DFT results

PtRh3H (space group #221); r2SCAN meta-GGA; elastic shear modulus 107 GPa; modulus of elasticity in tension 284 GPa
Hf5ScN6 (space group #12); r2SCAN meta-GGA; elastic shear modulus 174 GPa; modulus of elasticity in tension 431 GPa
niobium trisulphide-HP; r²SCAN+D4; elastic shear modulus 28 GPa; modulus of elasticity in tension 69 GPa
Ni31Si (space group I4/mmm); r2SCAN meta-GGA; elastic shear modulus 104 GPa; modulus of elasticity in tension 270 GPa
Ga4CoFe (space group #139); r2SCAN meta-GGA; elastic shear modulus 70 GPa; modulus of elasticity in tension 173 GPa
sodium iron trifluoride (space group #63); r²SCAN+U; elastic shear modulus 27 GPa; modulus of elasticity in tension 72 GPa
BiNbTi2 (space group #123); r2SCAN meta-GGA; elastic shear modulus 62 GPa; modulus of elasticity in tension 161 GPa
CoMgSi2 (space group #63); r2SCAN meta-GGA; elastic shear modulus 71 GPa; modulus of elasticity in tension 178 GPa